Simulation summary

Compound; Space group; Method; Remark; Volume [Å³ per atom]
NaAlSe2; C2/c, No. 15; r²SCAN; -; 25
La2Sc3P4As; Imm2, No. 44; r²SCAN; -; 23
LaAg4; I4/mmm; PET-OMat-S (machine-learned potential); -; 22
cristobalite-like GeSe2; I-42d, No. 122; r²SCAN; -; 28
Si3C; Imm2, No. 44; GGA-PBEsol; -; 15
ScNi2Al; P4/mmm; GGA-PBEsol; -; 13
Sn4TeSeS6; R3m, No. 160; GGA-PBEsol; -; 25
Ti2VPd3Ge3; Amm2, No. 38; HSE06; "not the ground state; doubtful"; 15